Computed values

Pd3Co4Fe (I4/mmm) | MACE-MPA-0 (machine-learned potential) | polycrystalline shear modulus in the Voigt-Reuss-Hill approximation 82.01 GPa | E_Hill 213.7 GPa | elastic stiffness constant C11 238.8 GPa | elastic stiffness constant C12 138.5 GPa | elastic stiffness constant C13 149.2 GPa | elastic stiffness constant C33 282.0 GPa
SrNiS3 (P63/mmc) | DFT (PBEsol) | DOS within ~0.4 eV of E_F 0.567 states/eV per atom | frequency of the highest optical mode at Γ in the computed cell 358.3 cm⁻¹